Calculated properties

## ordered GeS₀.₅Se₀.₅ (space group Pmc2₁)
PET-OMat-S (machine-learned potential) results
remark: doubtful: it includes the strain energy of another functional's geometry
energy relative to the Pmn21 order: -0.505 meV/atom

## ordered WS₀.₅Se₁.₅ (space group Pmm2)
r2SCAN+rVV10 results
energy relative to the Pmn21 order: 0.384 meV/atom

## ordered Ge₀.₅Si₀.₅O₂ (space group P2₁/c)
SevenNet-l3i5 (machine-learned potential) results
energy relative to the Pmn21 order: -8.778 meV/atom

## ordered WS₁.₅Se₀.₅ (space group Cm)
DFT-LDA results
remark: doubtful: it includes the strain energy of another functional's geometry
energy relative to the Pmn21 order: 4.189 meV/atom

## ordered Mg₀.₂₅Zn₀.₇₅S (space group Pm), ordered, space group Pm, 33% unlike pairs
PBE+D4 results
remark: doubtful: it includes the strain energy of another functional's geometry
energy relative to the Pmn21 order: 4.035 meV/atom

## InGaAs2 (space group Pmm2)
HSE06 hybrid DFT results
remark: doubtful: it includes the strain energy of another functional's geometry
energy relative to the Pmn21 order: 5.819 meV/atom

## NiFeB₂ (space group Pmc2₁)
MACE-MPA-0 (machine-learned potential) results
energy relative to the Pmn21 order: 19.91 meV/atom

## GaAlAs2 (space group Pmc21)
DFT (PBE) results
energy relative to the Pmn21 order: 0.666 meV/atom

## ordered SnS₀.₅Se₀.₅ (space group Cm)
DFT (PBEsol) results
energy relative to the Pmn21 order: -0.129 meV/atom

## TaYO₄ (space group C2/c)
HSE06 hybrid DFT results
remark: doubtful: it includes the strain energy of another functional's geometry
energy relative to the Pmn21 order: 60.02 meV/atom

## InGaP2 (space group Aem2)
DFT (PBEsol) results
energy relative to the Pmn21 order: -3.914 meV/atom

## TiVO4 (space group I41md)
revPBE results
remark: doubtful: it includes the strain energy of another functional's geometry
energy relative to the Pmn21 order: -2.792 meV/atom

## MnFeP2 (space group Pmc21)
AM05 results
remark: doubtful: it includes the strain energy of another functional's geometry
energy relative to the Pmn21 order: 2.087 meV/atom

## Ga₃PAs₂ (space group Imm2)
PET-OMAD-S (machine-learned potential) results
energy relative to the Pmn21 order: -1.570 meV/atom

## MgZn3O4 (space group Pmc21), Pmc21 order with 33% unlike pairs
DFT (PBEsol) results
remark: doubtful: it includes the strain energy of another functional's geometry
energy relative to the Pmn21 order: -1.014 meV/atom

## Al3P2As (space group Imm2)
PET-OMat-S+D3(BJ) (machine-learned potential) results
energy relative to the Pmn21 order: -1.654 meV/atom

## MoZn₃N₄ (space group Pm)
DFT (PBEsol) results
energy relative to the Pmn21 order: 157.2 meV/atom

## ordered Mg₀.₅Zn₀.₅O (space group Pmc2₁)
r2SCAN+D4 results
remark: doubtful: it includes the strain energy of another functional's geometry
energy relative to the Pmn21 order: -11.06 meV/atom

## Cu₃PS₄ (space group Pm)
rSCAN results
remark: doubtful: it includes the strain energy of another functional's geometry
energy relative to the Pmn21 order: 129.4 meV/atom